Calculated properties

Within LDA, a two-dimensional crystal of ReSSe (remark: doubtful) is found to have an E_vac − EF of 4.48 eV.
A two-dimensional crystal of VHfS4 was studied in LDA, where its E_vac − EF equals 5.94 eV.
A two-dimensional crystal of TiSSe (with the lattice vectors of MoSSe) was studied in r²SCAN (remark: doubtful), where its E_vac − EF equals 5.28 eV.
A two-dimensional crystal of MnTe (with the lattice vectors of CuTe) was studied in GGA-PBEsol (remark: doubtful), where its E_vac − EF equals 4.24 eV.
A sheet of TaMoS4 was studied in GGA-PBEsol, where its E_vac − EF equals 6.01 eV.
A two-dimensional crystal of SnCuO2 was studied in GGA-PBEsol (remark: doubtful), where its E_vac − EF equals 5.19 eV.
Within RPBE, a two-dimensional crystal of TaS2 is found to have an E_vac − EF of 5.84 eV.
A two-dimensional crystal of CuO was studied in r²SCAN, where its E_vac − EF equals 4.85 eV.
Within PW91, a two-dimensional crystal of TiTe2 is found to have an E_vac − EF of 4.89 eV.
A two-dimensional crystal of W2VS3Se3 (with the lattice vectors of NbW2S3Se3) was studied in r²SCAN (remark: doubtful), where its E_vac − EF equals 5.60 eV.
A sheet of TaMoSeTe3 (+2% uniaxial strain in its plane, at right angles to a shortest lattice vector) was studied in r²SCAN (remark: doubtful), where its E_vac − EF equals 5.08 eV.
A two-dimensional crystal of VSnS4 was studied in RPBE, where its E_vac − EF equals 6.08 eV.
Within r²SCAN, a sheet of WReSSe3 (+3% biaxial strain in its plane) (remark: doubtful) is found to have an E_vac − EF of 4.28 eV.
Within RPBE, a two-dimensional crystal of SnHfSe2Te2 (remark: doubtful) is found to have an E_vac − EF of 5.29 eV.
A two-dimensional crystal of CrSSe was studied in GGA-PBEsol (remark: doubtful), where its E_vac − EF equals 5.41 eV.
A two-dimensional crystal of FePTe3 (uniaxial strain of +1% in the sheet plane, transverse to the shortest primitive vector) was studied in WC (remark: doubtful), where its E_vac − EF equals 4.67 eV.
A two-dimensional crystal of Zr2SSe3 (with the lattice vectors of Mo2SSe3) was studied in GGA-PBE, where its E_vac − EF equals 5.16 eV.
Within PW91, a two-dimensional crystal of TaNI is found to have an E_vac − EF of 3.49 eV.
Within revPBE, a sheet of HfSnSe4 is found to have an E_vac − EF of 5.68 eV.
Within GGA-PBE, a two-dimensional crystal of MoNbSe4 is found to have an E_vac − EF of 5.48 eV.
A two-dimensional crystal of MoSnNb2S8 (uniaxial strain εxx = +3.2%, x ∥ shortest lattice vector) was studied in GGA-PBEsol, where its E_vac − EF equals 6.01 eV.
A two-dimensional crystal of SnCdS3 (strained +1.5% along both in-plane axes) was studied in r²SCAN (remark: doubtful), where its E_vac − EF equals 6.85 eV.
A two-dimensional crystal of WSeTe was studied in r²SCAN, where its E_vac − EF equals 4.74 eV.
Within GGA-PBE, a two-dimensional crystal of SbVSe4 (uniaxial strain of +1.6% in the sheet plane, transverse to the shortest primitive vector) is found to have an E_vac − EF of 5.30 eV.
Within r²SCAN, a sheet of W4STe7 is found to have an E_vac − EF of 4.48 eV.
A two-dimensional crystal of YCI (strained +2.4% along both in-plane axes) was studied in LDA, where its E_vac − EF equals 4.68 eV.
A two-dimensional crystal of SnSTe was studied in GGA-PBE, where its E_vac − EF equals 5.21 eV.
Within r²SCAN, a two-dimensional crystal of SnVTiS6 (strained +1% along both in-plane axes) is found to have an E_vac − EF of 6.14 eV.
A two-dimensional crystal of TaSe2 (uniaxial strain εxx = +1.5%, x ∥ shortest lattice vector) was studied in r²SCAN, where its E_vac − EF equals 5.52 eV.
Within GGA-PBE, a two-dimensional crystal of ReMoV2S8 is found to have an E_vac − EF of 5.78 eV.
A two-dimensional crystal of SnTi3Se8 was studied in rSCAN (remark: doubtful), where its E_vac − EF equals 5.52 eV.
A two-dimensional crystal of Ti2SSe2Te was studied in HSEsol (remark: doubtful: this k-mesh is coarse for a metal), where its E_vac − EF equals 5.08 eV.